Relaxed structures from a DFT study of a Si dangling bond (backed by three Si, a centre of the Pb family) near the interface of SiO2 on Si(001)

They can include metastable forms and reference structures, such as a clean host or a free molecule. Learned potentials proposed many of the starting structures, and made any amorphous part.

A reaction's end (FH7O87Si166), relaxed in HSE06:
261
Lattice="12.1738 0 0 0 12.1738 0 -0.3008 0.1299 29.8115" pbc="T T T"
O 0.968 8.327 0.03
O 5.981 6.081 0.128
Si 9.371 11.26 0.133
O 3.817 1.377 0.245
Si 2.461 8.952 0.415
O 10.433 10.111 0.511
Si 2.266 0.922 0.563
Si 4.491 5.559 0.645
Si 5.295 1.914 0.719
Si 7.463 6.626 0.703
Si 11.729 7.684 0.658
Si 7.129 10.571 0.654
Si 11.909 3.913 0.76
Si 9.563 3.294 0.923
O 9.872 0.327 1.02
Si 2.328 10.981 1.698
Si 3.522 7.344 1.832
Si 6.119 0.078 1.946
Si 10.915 9.439 1.946
Si 1.119 2.437 1.966
Si 12.104 5.874 2.005
Si 7.207 8.597 1.956
Si 4.825 3.74 2.075
Si 8.417 4.974 2.06
Si 9.663 1.402 2.237
Si 0.524 10.419 3.181
Si 4.176 11.561 3.157
Si 2.924 3.148 3.322
Si 1.771 6.647 3.269
Si 5.325 8.015 3.251
Si 9.045 9.097 3.347
Si 7.808 0.692 3.45
Si 6.642 4.288 3.421
Si 10.252 5.561 3.404
Si 11.587 1.784 3.46
Si 3.549 1.226 4.564
Si 5.994 6.185 4.646
Si 1.131 8.553 4.553
Si 4.752 9.809 4.637
Si 10.88 3.682 4.7
Si 2.37 4.924 4.728
Si 8.445 10.965 4.679
Si -0.045 12.113 4.732
Si 7.206 2.487 4.795
Si 9.656 7.349 4.774
Si 1.785 0.618 6.018
Si 5.332 1.841 6.021
Si 0.525 4.314 6.046
Si 4.206 5.537 6.042
Si 11.527 7.978 6.025
Si 2.933 9.162 5.979
Si 6.595 10.375 6.012
Si 9.066 3.078 6.08
Si 7.8 6.742 6.062
Si 10.263 11.562 6.052
Si 9.668 1.234 7.396
Si 1.148 2.465 7.361
Si 4.779 3.684 7.379
Si 8.429 4.909 7.409
Si -0.07 6.142 7.39
Si 3.571 7.362 7.379
Si 7.2 8.567 7.404
Si 10.88 9.762 7.419
Si 2.36 10.975 7.377
Si 5.988 12.203 7.374
Si 7.82 0.646 8.731
Si 11.496 1.869 8.727
Si 2.96 3.086 8.732
Si 10.269 5.53 8.739
Si 1.757 6.734 8.741
Si 0.533 10.404 8.75
Si 4.175 11.583 8.737
Si 6.602 4.278 8.753
Si 5.391 7.947 8.767
Si 9.034 9.156 8.761
Si -0.072 0.069 10.096
Si 3.569 1.254 10.078
Si 7.233 2.467 10.109
Si 10.896 3.699 10.09
Si 2.376 4.907 10.1
Si 5.988 6.098 10.126
Si 9.622 7.316 10.112
Si 1.127 8.558 10.08
Si 4.788 9.781 10.105
Si 8.429 11.004 10.095
Si 5.392 1.854 11.439
Si 0.566 4.284 11.448
Si 11.462 7.945 11.416
Si 2.956 9.15 11.427
Si 10.26 11.652 11.428
Si 1.75 0.668 11.456
Si 9.065 3.113 11.454
Si 4.171 5.498 11.509
Si 7.814 6.682 11.499
Si 6.604 10.406 11.461
Si 10.838 9.793 12.721
Si 2.339 10.975 12.747
Si 6.004 0.068 12.828
Si 9.681 1.31 12.809
Si 4.803 3.642 12.843
Si -0.069 6.119 12.753
Si 3.536 7.356 12.831
Si 7.176 8.548 12.777
Si 1.196 2.488 12.858
Si 8.45 4.868 12.909
Si 8.994 9.245 14.058
Si 0.501 10.336 14.055
Si 4.141 11.568 14.116
Si 7.835 0.78 14.167
Si 11.515 1.906 14.177
Si 10.359 5.521 14.171
Si 1.69 6.739 14.164
Si 5.374 7.948 14.172
Si 3.035 3.029 14.27
Si 6.587 4.212 14.267
Si 9.731 7.464 15.355
Si 8.374 11.081 15.412
Si -0.092 12.157 15.385
Si 2.426 4.956 15.499
Si 5.984 6.115 15.507
Si 1.056 8.562 15.522
Si 4.779 9.786 15.517
Si 3.589 1.113 15.619
Si 10.955 3.702 15.607
Si 7.167 2.419 15.776
Si 7.986 6.638 16.582
Si 6.442 10.926 16.747
Si 10.29 11.445 16.69
Si 1.777 0.087 16.784
Si 11.256 8.476 16.842
Si 2.848 9.344 16.791
Si 8.947 3.595 16.872
Si 0.695 4.319 16.916
Si 4.209 5.547 16.935
Si 5.541 1.044 16.989
O 8.576 5.178 17.003
O 10.752 9.97 17.228
O 2.336 10.809 17.3
F 4.176 4.062 17.602
O 0.398 5.736 17.654
H 10.048 0.159 17.858
O 7.875 7.627 17.877
O 1.105 3.309 18.135
O 3.096 8.396 18.119
O 6.874 10.143 18.139
O 1.239 0.729 18.181
O 6.414 4.567 18.338
O 11.356 7.847 18.343
O 9.269 3.204 18.433
Si 4.151 7.253 18.618
Si 7.029 8.662 18.774
H 5.85 4.063 18.929
H 7.06 4.98 18.914
Si 11.754 6.389 18.875
O 5.553 8.025 18.903
Si 1.578 2.052 19.025
Si 4.617 1.305 19.21
O 10.429 5.532 19.163
O 3.176 2.076 19.295
Si 9.695 4.191 19.648
O 4.406 11.982 19.848
O 3.766 6.624 20.074
O 5.619 2.143 20.192
O 0.518 6.491 20.17
O 7.817 8.804 20.175
O 0.747 1.966 20.414
O 8.394 4.677 20.466
O 10.719 3.385 20.555
H 2.165 11.01 20.564
O 6.087 5.709 20.904
O 10.58 0.836 21.145
O 7.979 1.403 21.074
Si 3.49 11.389 21.066
Si 11.523 2.161 21.191
O 8.732 11.097 21.151
Si 4.674 6.34 21.391
H 2.041 8.667 21.446
Si 6.55 1.998 21.514
Si 8.105 9.654 21.518
Si 7.288 4.91 21.611
Si 9.104 0.399 21.66
Si 0.586 6.965 21.705
O 4.162 10.08 21.731
O 11.361 7.698 22.042
O 1.853 7.916 22.009
O 6.77 3.473 22.139
O 3.334 0.349 22.209
O 5.022 7.685 22.198
O 3.966 5.217 22.307
O 6.698 9.79 22.288
O 9.16 8.952 22.501
O 5.84 1.058 22.633
O 0.752 5.657 22.636
Si 5.22 9.23 22.6
O 11.785 2.599 22.727
O 7.794 5.8 22.854
Si 4.321 1.13 23.216
O 3.89 2.676 23.178
O 9.985 4.533 23.213
Si 10.397 8.226 23.212
O 9.025 0.512 23.273
Si 3.862 4.226 23.575
Si 11.014 3.467 23.854
Si 9.007 5.618 23.906
O 9.804 7.002 24.096
Si 1.067 5.288 24.171
O 11.252 9.166 24.221
O 4.999 9.404 24.2
O 2.448 4.493 24.289
O 11.288 0.214 24.485
Si 9.839 0.909 24.602
O 4.229 0.445 24.684
O -0.082 4.288 24.731
O 5.039 4.514 24.652
O 10.101 2.492 24.755
O 1.129 6.649 25.017
O 1.686 11.984 24.973
O 4.806 7.041 25.159
O 8.476 5.094 25.325
Si 5.435 8.494 25.47
O 7.058 8.489 25.632
Si 0.215 12.141 25.627
Si 11.171 9.364 25.837
Si 3.076 12.265 25.767
O 9.047 0.429 25.9
Si 4.957 5.596 25.853
O 9.584 9.403 26.12
O -0.248 10.73 26.31
Si 1.123 7.358 26.464
O 2.26 8.507 26.498
O 0.316 1.295 26.59
O 11.869 8.117 26.616
Si 8.071 9.254 26.646
O 2.906 1.378 26.741
O 6.305 5.714 26.719
O 3.299 10.991 26.726
Si 7.774 5.055 26.771
O 3.702 5.204 26.77
O 7.461 10.741 26.843
O 4.808 8.972 26.887
O 7.467 3.538 27.209
Si 8.281 12.086 27.203
Si 3.312 9.469 27.258
Si 1.56 1.915 27.474
O 1.759 3.534 27.629
O 1.405 6.188 27.566
O 7.282 1.029 27.78
Si 2.494 4.99 27.81
O 8.721 5.863 27.809
O 8.165 8.458 28.044
Si 7.29 2.506 28.43
O 9.328 11.725 28.377
Si 8.736 7.15 28.824
O 3 9.381 28.844
O 1.28 1.207 28.903
H -0.169 4.279 29.162
H 6.041 10.484 29.225
O 5.895 2.591 29.26
O 3.171 5.168 29.272
O 8.554 2.807 29.379
O 10.263 7.427 29.351

A reaction's end (FH7O87Si166), relaxed in HSE06:
261
Lattice="12.1738 0 0 0 12.1738 0 -0.3008 0.1299 29.8115" pbc="T T T"
O 0.972 8.328 0.032
O 5.984 6.072 0.132
Si 9.373 11.259 0.126
O 3.824 1.373 0.247
Si 2.465 8.958 0.418
O 10.436 10.11 0.506
Si 2.272 0.919 0.564
Si 4.493 5.552 0.649
Si 5.303 1.913 0.717
Si 7.47 6.615 0.696
Si 11.732 7.68 0.654
Si 7.133 10.565 0.651
Si 11.913 3.908 0.767
Si 9.568 3.29 0.928
O 9.872 0.323 1.02
Si 2.331 10.98 1.706
Si 3.526 7.342 1.831
Si 6.124 0.073 1.945
Si 10.917 9.436 1.941
Si 1.124 2.43 1.97
Si 12.108 5.872 2.006
Si 7.214 8.588 1.951
Si 4.829 3.734 2.079
Si 8.422 4.969 2.064
Si 9.666 1.395 2.239
Si 5.332 8.007 3.25
Si 0.525 10.413 3.183
Si 4.183 11.555 3.162
Si 2.929 3.139 3.327
Si 1.776 6.641 3.271
Si 9.049 9.09 3.346
Si 6.647 4.28 3.425
Si 10.257 5.556 3.407
Si 7.812 0.683 3.453
Si 11.59 1.775 3.463
Si 3.552 1.217 4.57
Si 5.997 6.177 4.649
Si 1.134 8.546 4.555
Si 4.759 9.799 4.64
Si 10.883 3.673 4.701
Si 2.372 4.915 4.73
Si 8.449 10.956 4.683
Si -0.043 12.104 4.738
Si 7.209 2.478 4.8
Si 9.66 7.343 4.776
Si 1.787 0.606 6.024
Si 5.335 1.829 6.027
Si 4.208 5.526 6.043
Si 11.531 7.97 6.029
Si 2.937 9.152 5.981
Si 6.601 10.362 6.02
Si 9.071 3.067 6.084
Si 0.527 4.302 6.05
Si 7.805 6.732 6.064
Si 10.266 11.551 6.058
Si 9.672 1.224 7.403
Si 1.146 2.451 7.37
Si 4.779 3.672 7.381
Si 8.433 4.898 7.413
Si -0.068 6.131 7.392
Si 3.573 7.349 7.38
Si 7.21 8.553 7.414
Si 10.884 9.752 7.427
Si 2.363 10.962 7.384
Si 5.989 12.19 7.382
Si 7.824 0.632 8.734
Si 11.498 1.854 8.743
Si 2.96 3.074 8.737
Si 10.274 5.516 8.744
Si 1.759 6.72 8.745
Si 4.176 11.569 8.749
Si 6.602 4.266 8.752
Si 5.393 7.932 8.767
Si 9.046 9.137 8.775
Si 0.537 10.391 8.759
Si -0.07 0.052 10.114
Si 3.564 1.243 10.088
Si 7.231 2.454 10.107
Si 10.9 3.69 10.102
Si 2.375 4.893 10.107
Si 5.988 6.084 10.124
Si 9.639 7.293 10.131
Si 1.129 8.541 10.085
Si 4.788 9.759 10.112
Si 8.433 10.989 10.098
Si 5.392 1.842 11.441
Si 11.486 7.912 11.443
Si 2.953 9.13 11.434
Si 10.26 11.62 11.442
Si 1.75 0.661 11.479
Si 9.059 3.102 11.453
Si 0.572 4.27 11.466
Si 4.173 5.486 11.511
Si 7.813 6.666 11.498
Si 6.607 10.389 11.46
Si 10.834 9.753 12.741
Si 9.681 1.296 12.796
Si 4.808 3.634 12.845
Si -0.028 6.094 12.803
Si 3.535 7.336 12.841
Si 7.183 8.532 12.776
Si 2.338 10.955 12.753
Si 5.991 12.22 12.821
Si 1.194 2.484 12.89
Si 8.438 4.856 12.913
Si 7.835 0.744 14.135
Si 8.994 9.181 14.088
Si 0.5 10.313 14.057
Si 4.135 11.553 14.125
Si 11.49 1.901 14.187
Si 10.353 5.503 14.166
Si 1.747 6.689 14.241
Si 5.37 7.961 14.158
Si 3.06 3.014 14.29
Si 6.574 4.213 14.284
Si 9.721 7.393 15.412
Si 8.384 11.055 15.386
Si -0.113 12.14 15.372
Si 5.973 6.154 15.503
Si 1.06 8.545 15.531
Si 4.782 9.774 15.526
Si 3.577 1.097 15.627
Si 10.923 3.71 15.613
Si 2.514 4.896 15.613
Si 7.155 2.369 15.735
Si 7.951 6.59 16.646
Si 6.468 10.912 16.724
Si 10.282 11.419 16.687
Si 1.735 0.098 16.78
Si 11.261 8.449 16.85
Si 2.835 9.368 16.789
Si 8.892 3.547 16.866
Si 0.685 4.285 16.911
Si 5.547 1 16.966
O 8.27 5.05 17.11
Si 4.295 5.617 17.061
O 10.742 9.941 17.219
O 2.334 10.836 17.272
O 0.415 5.71 17.642
H 10.033 0.13 17.854
O 7.864 7.609 17.919
O 4.697 4.268 17.999
O 1.055 3.221 18.079
O 6.966 10.171 18.116
O 1.141 0.679 18.18
O 3.062 8.483 18.158
O 11.362 7.817 18.346
O 9.229 3.104 18.407
H 5.517 4.344 18.497
Si 4.149 7.395 18.672
Si 11.702 6.328 18.835
Si 7.066 8.704 18.79
O 5.558 8.154 18.911
Si 1.549 1.999 19.008
O 10.345 5.475 18.967
Si 4.63 1.217 19.177
O 3.165 1.937 19.157
H 3.452 4.167 19.31
Si 9.661 4.151 19.575
O 4.434 11.914 19.849
F 2.779 4.389 19.923
O 5.597 2.098 20.15
O 0.364 6.345 20.189
O 3.767 6.885 20.184
O 7.836 8.847 20.199
O 0.763 1.961 20.419
O 8.379 4.629 20.408
O 10.756 3.428 20.476
H 2.17 10.992 20.566
O 6.063 5.73 20.764
O 10.572 0.897 21.129
O 7.975 1.458 21.071
H 2.402 7.939 21.103
O 8.743 11.156 21.123
Si 3.489 11.36 21.075
Si 11.53 2.209 21.166
Si 4.737 6.413 21.412
Si 6.521 2.015 21.481
Si 7.255 4.918 21.504
Si 8.121 9.725 21.528
Si 9.104 0.455 21.649
Si 0.511 6.97 21.661
O 1.685 8.069 21.73
O 4.179 10.078 21.773
O 6.686 3.513 22.063
O 11.298 7.681 22.06
O 3.343 0.365 22.181
O 5.168 7.715 22.249
O 6.723 9.889 22.306
O 4.043 5.309 22.352
O 9.168 9.041 22.526
O 5.839 1.085 22.622
O 0.761 5.715 22.646
Si 5.27 9.278 22.635
O 11.77 2.664 22.698
O 7.76 5.804 22.757
O 3.896 2.713 23.14
Si 4.314 1.159 23.191
O 9.958 4.57 23.207
Si 10.363 8.243 23.229
O 9.029 0.551 23.264
Si 3.879 4.257 23.566
Si 11.002 3.514 23.841
Si 8.936 5.639 23.858
O 9.703 7.035 24.088
Si 1.074 5.319 24.166
O 11.253 9.143 24.242
O 5.038 9.432 24.235
O 2.453 4.516 24.259
O 11.29 0.238 24.481
Si 9.844 0.94 24.594
O 4.216 0.483 24.666
O 10.108 2.524 24.746
O -0.087 4.326 24.718
O 5.034 4.512 24.679
O 1.148 6.662 25.042
O 1.684 11.998 24.971
O 4.808 7.053 25.172
O 8.374 5.112 25.268
Si 5.448 8.499 25.496
Si 0.213 12.154 25.623
O 7.069 8.478 25.667
Si 3.078 12.282 25.756
O 9.054 0.454 25.894
Si 4.938 5.605 25.867
Si 11.176 9.368 25.851
O 9.592 9.41 26.141
O -0.247 10.742 26.305
Si 1.127 7.368 26.488
O 2.266 8.515 26.522
O 0.313 1.301 26.595
O 11.875 8.13 26.642
O 2.905 1.386 26.743
Si 7.748 5.074 26.75
Si 8.079 9.265 26.664
O 3.314 11.001 26.707
O 3.67 5.223 26.768
O 6.27 5.715 26.76
O 7.469 10.756 26.836
O 4.815 8.977 26.911
O 7.48 3.555 27.209
Si 8.289 12.102 27.194
Si 3.318 9.487 27.264
Si 1.558 1.917 27.476
O 1.749 3.538 27.638
O 1.391 6.198 27.597
O 7.289 1.043 27.774
Si 2.479 4.995 27.822
O 8.722 5.897 27.755
O 8.173 8.488 28.075
Si 7.297 2.52 28.425
O 9.332 11.734 28.372
Si 8.74 7.152 28.811
O 1.285 1.206 28.906
O 3.002 9.413 28.852
H -0.167 4.27 29.168
H 6.04 10.48 29.224
O 5.902 2.596 29.261
O 3.172 5.159 29.279
O 10.268 7.414 29.348
O 8.561 2.813 29.379

A reaction's end (FH5O86Si166), relaxed in HSE06:
258
Lattice="12.1738 0 0 0 12.1738 0 -0.3008 0.1299 29.8115" pbc="T T T"
O 0.971 8.331 0.035
O 5.984 6.082 0.132
Si 9.373 11.263 0.134
O 3.824 1.378 0.253
Si 2.465 8.955 0.421
O 10.435 10.115 0.515
Si 2.272 0.924 0.569
Si 4.494 5.56 0.649
Si 5.303 1.917 0.722
Si 7.47 6.626 0.697
Si 11.729 7.685 0.656
Si 7.132 10.571 0.657
Si 11.913 3.913 0.768
Si 9.567 3.297 0.928
O 9.871 0.329 1.024
Si 2.331 10.982 1.705
Si 3.525 7.344 1.838
Si 10.917 9.439 1.948
Si 6.123 0.079 1.951
Si 1.123 2.436 1.974
Si 12.106 5.877 2.007
Si 7.212 8.595 1.957
Si 4.828 3.741 2.079
Si 8.421 4.978 2.063
Si 9.665 1.403 2.242
Si 0.526 10.418 3.186
Si 4.182 11.56 3.165
Si 2.928 3.146 3.329
Si 1.773 6.645 3.274
Si 5.33 8.013 3.255
Si 6.646 4.288 3.425
Si 10.255 5.562 3.408
Si 9.048 9.096 3.351
Si 7.811 0.691 3.457
Si 11.589 1.782 3.466
Si 3.552 1.223 4.572
Si 1.133 8.55 4.558
Si 4.757 9.805 4.645
Si 10.882 3.681 4.704
Si 2.371 4.921 4.734
Si 5.996 6.183 4.653
Si 8.447 10.963 4.687
Si -0.044 12.11 4.739
Si 7.208 2.487 4.802
Si 9.658 7.348 4.779
Si 1.786 0.613 6.026
Si 5.334 1.837 6.029
Si 4.207 5.533 6.049
Si 11.53 7.975 6.032
Si 2.935 9.158 5.985
Si 6.599 10.37 6.023
Si 9.069 3.077 6.086
Si 0.526 4.309 6.054
Si 7.803 6.739 6.069
Si 10.265 11.559 6.06
Si 9.672 1.233 7.403
Si 1.146 2.458 7.372
Si 4.779 3.679 7.387
Si 8.432 4.906 7.418
Si -0.07 6.137 7.397
Si 3.571 7.356 7.386
Si 7.208 8.561 7.417
Si 10.883 9.758 7.427
Si 2.361 10.969 7.387
Si 5.988 12.198 7.384
Si 7.824 0.642 8.735
Si 11.497 1.861 8.744
Si 2.959 3.08 8.741
Si 6.603 4.274 8.759
Si 10.273 5.524 8.75
Si 1.756 6.727 8.75
Si 5.391 7.94 8.772
Si 9.045 9.146 8.776
Si 0.533 10.398 8.761
Si 4.174 11.576 8.75
Si -0.074 0.058 10.115
Si 3.562 1.248 10.091
Si 7.234 2.461 10.112
Si 10.899 3.695 10.105
Si 2.373 4.9 10.11
Si 5.988 6.093 10.131
Si 9.638 7.304 10.135
Si 1.123 8.55 10.09
Si 4.786 9.768 10.116
Si 8.436 11.001 10.098
Si 5.392 1.848 11.441
Si 2.947 9.14 11.436
Si 1.745 0.665 11.477
Si 9.063 3.104 11.461
Si 0.569 4.277 11.468
Si 4.17 5.495 11.514
Si 7.816 6.676 11.505
Si 11.479 7.926 11.453
Si 6.611 10.401 11.456
Si 10.259 11.631 11.45
Si 9.679 1.3 12.815
Si 4.804 3.639 12.842
Si -0.035 6.101 12.802
Si 3.53 7.347 12.841
Si 7.189 8.551 12.774
Si 10.831 9.769 12.755
Si 2.331 10.963 12.758
Si 5.998 12.227 12.822
Si 1.186 2.485 12.888
Si 8.445 4.862 12.914
Si 5.369 7.988 14.144
Si 8.989 9.202 14.103
Si 0.498 10.325 14.075
Si 4.139 11.558 14.116
Si 7.829 0.753 14.154
Si 11.495 1.903 14.204
Si 10.356 5.508 14.179
Si 1.737 6.7 14.238
Si 3.05 3.01 14.28
Si 6.577 4.217 14.271
Si 9.722 7.407 15.414
Si 8.37 11.068 15.421
Si -0.101 12.15 15.403
Si 5.986 6.172 15.459
Si 1.052 8.548 15.543
Si 4.775 9.79 15.527
Si 3.59 1.098 15.618
Si 10.921 3.71 15.632
Si 2.497 4.892 15.591
Si 7.142 2.388 15.745
Si 7.946 6.601 16.631
Si 10.282 11.432 16.707
Si 1.773 0.098 16.791
Si 2.836 9.357 16.797
Si 6.439 10.933 16.755
Si 8.881 3.56 16.876
Si 0.682 4.314 16.926
Si 11.252 8.458 16.867
Si 5.531 1.041 16.995
Si 4.314 5.585 16.984
O 8.294 5.074 17.099
O 10.739 9.952 17.234
O 2.327 10.82 17.303
O 0.402 5.764 17.608
F 4.831 4.259 17.76
H 10.04 0.14 17.878
O 7.841 7.633 17.887
O 3.083 8.414 18.128
O 6.881 10.161 18.148
O 1.253 0.756 18.185
O 1.057 3.334 18.174
O 9.211 3.116 18.418
O 11.342 7.834 18.371
Si 4.155 7.305 18.646
Si 11.703 6.341 18.834
Si 7.032 8.685 18.797
Si 1.581 2.076 19.038
O 10.366 5.465 18.982
O 5.544 8.081 18.956
Si 4.602 1.327 19.207
O 3.186 2.154 19.247
Si 9.661 4.149 19.59
O 4.323 12.005 19.816
O 3.727 6.715 20.119
O 5.624 2.103 20.194
O 0.399 6.337 20.173
O 7.841 8.833 20.182
O 0.771 1.968 20.435
O 8.405 4.645 20.446
O 10.751 3.401 20.477
H 2.129 11.007 20.614
O 6.082 5.741 20.805
O 10.583 0.867 21.143
O 7.997 1.464 21.101
H 2.406 7.95 21.072
O 8.711 11.146 21.14
Si 3.462 11.39 21.07
Si 11.527 2.191 21.174
Si 4.705 6.355 21.384
Si 6.544 2.022 21.516
Si 7.268 4.923 21.53
Si 8.118 9.694 21.522
Si 9.108 0.436 21.666
Si 0.533 6.957 21.653
O 1.709 8.056 21.724
O 4.205 10.103 21.705
O 6.714 3.517 22.104
O 11.323 7.665 22.058
O 3.352 0.355 22.218
O 5.034 7.696 22.208
O 4.005 5.228 22.299
O 6.718 9.795 22.305
O 9.189 9.021 22.503
O 0.79 5.698 22.632
Si 5.231 9.25 22.598
O 5.859 1.084 22.654
O 11.77 2.653 22.704
O 7.77 5.816 22.783
Si 4.334 1.14 23.223
O 3.893 2.686 23.184
O 9.969 4.571 23.207
Si 10.382 8.236 23.221
O 9.039 0.526 23.281
Si 3.878 4.237 23.571
Si 11.005 3.51 23.842
Si 8.954 5.642 23.869
O 9.73 7.034 24.094
Si 1.081 5.317 24.163
O 11.264 9.15 24.231
O 4.998 9.419 24.199
O 2.462 4.519 24.276
O 11.304 0.244 24.484
Si 9.854 0.936 24.603
O 4.24 0.46 24.696
O 10.108 2.523 24.747
O -0.08 4.324 24.714
O 5.045 4.529 24.66
O 1.144 6.669 25.027
O 1.697 11.999 24.981
O 4.804 7.057 25.163
O 8.407 5.11 25.284
Si 5.435 8.51 25.47
O 7.058 8.504 25.635
Si 0.224 12.155 25.628
Si 11.177 9.371 25.841
Si 3.086 12.28 25.775
O 9.071 0.455 25.909
Si 4.948 5.612 25.858
O 9.59 9.414 26.122
O -0.245 10.742 26.303
Si 1.126 7.372 26.476
O 2.263 8.521 26.514
O 0.321 1.303 26.599
O 11.872 8.129 26.631
Si 8.075 9.27 26.644
O 6.284 5.727 26.742
O 3.303 11.008 26.74
O 2.912 1.393 26.75
Si 7.758 5.074 26.754
O 3.687 5.218 26.767
O 7.472 10.761 26.834
O 4.812 8.988 26.889
O 7.471 3.557 27.211
Si 8.294 12.103 27.2
Si 3.316 9.484 27.267
Si 1.564 1.923 27.481
O 1.755 3.544 27.638
O 1.4 6.199 27.579
O 7.293 1.045 27.778
Si 2.489 5 27.815
O 8.724 5.888 27.772
O 8.168 8.478 28.047
Si 7.296 2.521 28.428
O 9.332 11.732 28.381
Si 8.738 7.158 28.808
O 1.286 1.215 28.911
O 3.009 9.389 28.855
H -0.165 4.276 29.169
H 6.042 10.486 29.228
O 5.903 2.596 29.265
O 3.174 5.172 29.275
O 10.264 7.428 29.348
O 8.561 2.82 29.38
